Calculated properties

low-density a-InGaZnO4 model with ρ = 5.53 g·cm⁻³, O atom (bonded to 2 In and 1 Zn; 3.16 Å from the defect) at an O vacancy holding two H (charge 0; as two H on metals; the missing O was bonded to 3 In and 1 Ga; nearest metals Ga at 1.9 Å, In at 2.3 Å, In at 2.4 Å, In at 2.8 Å and In at 3.6 Å); LAK on r2SCAN geometries (remark: such values missed their lab check; a learned potential made the glass; includes a lasting rearrangement of the glass); ¹⁷O NMR quadrupolar coupling parameter C_Q 5.00 MHz